{"formula": "Cd7S7TeZn", "sg": "R3m", "case": "neutral sulfur interstitial, 48-atom supercell, referenced to the pure elements", "xc": "HSE06 hybrid DFT", "remark": "doubtful: it includes the strain energy of another functional's geometry", "formation enthalpy [eV]": 1.0}
{"formula": "CHfNTi", "sg": "Pmm2", "case": "neutral titanium-on-hafnium antisite (next to 2 C and 4 N), 32-atom supercell, referenced to the pure elements", "xc": "HSE06 hybrid DFT", "remark": "doubtful: it includes the strain energy of another functional's geometry", "formation enthalpy [eV]": 0.3}